Computed values

According to r2SCAN meta-GGA, Mn at the Σ3(112)[1-10] symmetric tilt GB in fcc Ir (substitutional (Ir replaced), solute loading 5.52 atoms per nm²) has a shortest Mn-Ir distance of 2.64 Å, a shortest Mn-Mn distance of 2.72 Å, a Bader charge of the Mn solute of 0.95 e, an expansion normal to the boundary, relative to the clean one of -0.05 Å and a magnetic moment of the Mn solute of 3.51 μB.